We ran r²SCAN+rVV10 on a surface Hf atom (bonded to 6 O, and to C of the adsorbate; 0.9 Å below the adsorbate-free surface's top heavy atom) beside intact adsorbed AlMe2Cl on clean monoclinic HfO2(-111) surface (adsorbate coverage of 0.76 per nm²) and found that its shortest bond length Hf-O is 2.03 Å, its longest bond length Hf-O is 2.26 Å and its bond length Hf-C (to the adsorbate) is 2.81 Å.